With r2SCAN, we obtain for slip by [010] on (201) in Cu3Ge (Pmmn) (between atomic planes 1.47 Å apart, axes b < c < a) a slip vector length of 4.170 Å. With r2SCAN, we obtain for the γ-line for a rigid shift of 1/6[11-2] on the (111) plane of Al (aluminium) (No. 225) (ε_zz = −3% (z ∥ plane normal), enthalpy at the corresponding fixed σ_zz) a slip vector length of 1.631 Å. Calculations on slip by 1/2[1-10] on (111) in Ge (Fd-3m) (in the glide set) with r2SCAN yield a slip vector length of 4.014 Å. With r2SCAN, we obtain for the γ-line for a rigid shift of 1/3[-12-10] on the (10-10) plane of Ru (elemental ruthenium) (No. 194) a slip vector length of 2.704 Å. Calculations on the γ-line for a rigid shift of 1/6[11-2] on the (111) plane of BN (boron nitride) (No. 216) (glide-set plane, 2% in-plane biaxial tension) with r2SCAN yield a slip vector length of 1.503 Å. With r2SCAN, we obtain for the γ-line for a rigid shift of 1/6[11-2] on the (111) plane of InAs (indium monoarsenide) (No. 216) (glide-set plane, n-type with a carrier density of 10×10²⁰ cm^-3) a slip vector length of 2.494 Å. With r2SCAN, we obtain for the γ-line for a rigid shift of 1/6[11-2] on the (111) plane of AlAs (aluminium arsenide) (No. 216) (glide set, p-type, free carriers 10×10²⁰ /cm³) a slip vector length of 2.318 Å. With r2SCAN, we obtain for [001](010) slip in PtSi (platinum monosilicide) (No. 62) (glide-plane interlayer distance 1.80 Å, b the shortest and c the longest cell axis) a slip vector length of 5.951 Å. Calculations on the γ-line for a rigid shift of 1/2[1-10] on the (111) plane of HfN (hafnium(III) nitride) (No. 225) with r2SCAN yield a slip vector length of 3.200 Å. Calculations on the γ-line for a rigid shift of 1/2[1-10] on the (111) plane of BAs (boron monoarsenide) (No. 216) (shuffle plane, 2% in-plane biaxial compression) with r2SCAN yield a slip vector length of 3.316 Å. Calculations on the γ-line for a rigid shift of 1/3[-12-10] on the (10-10) plane of AlN (aluminium nitride) (No. 186) (glide-plane interlayer distance 1.78 Å, biaxially stretched by 2% parallel to the slip plane) with r2SCAN yield a slip vector length of 3.169 Å. Calculations on the γ-line for a rigid shift of 1/3[1-100] on the (0001) plane of Os (osmium) (No. 194) (in-plane biaxial strain of −2% (negative = compressive)) with r2SCAN yield a slip vector length of 1.549 Å. Calculations on slip by 1/2[1-10] on (110) in TiC (Fm-3m) (under 3% compressive strain along the plane's normal, counting the work against that constant stress) with r2SCAN yield a slip vector length of 3.060 Å. Calculations on the γ-line for a rigid shift of 1/6[11-2] on the (111) plane of InSb (indium monoantimonide) (No. 216) (glide set, 3% tensile strain normal to the slip plane, including the work done against the constant normal stress) with r2SCAN yield a slip vector length of 2.676 Å. With r2SCAN, we obtain for slip by 1/2[1-10] on (111) in GaN (F-43m) (in the shuffle set) a slip vector length of 3.181 Å. Calculations on the γ-line for a rigid shift of 1/3[2-1-10] on the (0001) plane of Mg (elemental magnesium) (No. 194) with r2SCAN yield a slip vector length of 3.180 Å. Calculations on slip by 1/2[1-10] on (111) in Al3Sc (Pm-3m) (between atomic planes 2.38 Å apart, under 2% compressive biaxial strain in the plane) with r2SCAN yield a slip vector length of 2.832 Å. Calculations on slip by 1/2[1-11] on (110) in RhAl (Pm-3m) (under 2% compressive biaxial strain in the plane) with r2SCAN yield a slip vector length of 2.528 Å. Calculations on the γ-line for a rigid shift of 1/3[2-1-10] on the (01-11) plane of TiB2 (titanium diboride) (No. 191) (d = 1.35 Å between the atomic planes on either side of the cut) with r2SCAN yield a slip vector length of 3.025 Å. Calculations on slip by 1/2[1-10] on (111) in GaAs (F-43m) (in the shuffle set, under 3% tensile strain along the plane's normal, counting the work against that constant stress) with r2SCAN yield a slip vector length of 4.008 Å. Calculations on the γ-line for a rigid shift of 1/6[11-2] on the (111) plane of ZnSe (zinc monoselenide) (No. 216) (glide set, 3% normal compression of the slip plane, enthalpy-type fault energy at the fixed normal stress this strain produces) with r2SCAN yield a slip vector length of 2.313 Å. Calculations on the γ-line for a rigid shift of 1/6[11-2] on the (111) plane of GaSb (gallium(III) antimonide) (No. 216) (glide-set plane, n-type with a carrier density of 2×10²⁰ cm^-3) with r2SCAN yield a slip vector length of 2.504 Å. Calculations on the γ-line for a rigid shift of 1/6[11-2] on the (111) plane of InP (indium monophosphide) (No. 216) (glide set) with r2SCAN yield a slip vector length of 2.412 Å. Calculations on the γ-line for a rigid shift of 1/3[-1100] on the (0001) plane of SiC (carborundum) (No. 186) (polytype 4H, slip plane belonging to the glide set) with r2SCAN yield a slip vector length of 1.777 Å. With r2SCAN, we obtain for the γ-line for a rigid shift of 1/6[11-2] on the (111) plane of C (carbon) (No. 227) (glide set, 3% normal compression of the slip plane, enthalpy-type fault energy at the fixed normal stress this strain produces) a slip vector length of 1.453 Å. Calculations on [100](001) slip in W (wolfram) (No. 223) (d = 1.26 Å between the atomic planes on either side of the cut) with r2SCAN yield a slip vector length of 5.054 Å. With r2SCAN, we obtain for slip by 1/6[11-2] on (111) in AlSb (F-43m) (in the glide set, with 2×10²⁰ free electrons per cm³) a slip vector length of 2.522 Å. With r2SCAN, we obtain for [010](001) slip in PdSi (palladium monosilicide) (No. 62) (glide-plane interlayer distance 0.88 Å, b the shortest and c the longest cell axis) a slip vector length of 3.446 Å. With r2SCAN, we obtain for the γ-line for a rigid shift of 1/2[1-10] on the (110) plane of TiN (titanium(III) nitride) (No. 225) (ε_zz = −3% (z ∥ plane normal), enthalpy at the corresponding fixed σ_zz) a slip vector length of 2.993 Å. Calculations on the γ-line for a rigid shift of 1/2[110] on the (001) plane of Ir3Ta (No. 221) (d = 1.95 Å between the atomic planes on either side of the cut) with r2SCAN yield a slip vector length of 2.757 Å. With r2SCAN, we obtain for slip by 1/2[1-11] on (110) in RuAl (Pm-3m) (under 2% tensile biaxial strain in the plane) a slip vector length of 2.635 Å. With r2SCAN, we obtain for slip by [001] on (010) in NiGe (Pnma) (between atomic planes 1.72 Å apart, axes b < a < c) a slip vector length of 5.809 Å.